Calculated properties

crystal, case, theory, remark, "Hf 4f7/2 binding energy (referenced to the vacuum level of the adsorbate-free surface, calibrated to one measured line) [eV]"
"hydroxylated monoclinic HfO2(-111), with 2.3 terminal OH and 2.3 bridging OH per nm²", "surface Hf atom (bonded to 6 O, and to Si of the adsorbate; 1.5 Å below the adsorbate-free surface's top heavy atom) beside intact adsorbed SiH2, coverage 0.76 per nm²", HSE06 ΔSCF on r2SCAN+rVV10 geometries, "its lab check passed, but had no case like this; its calibration, in a metal, may not carry over; less sure for a transition metal in a compound", 20.90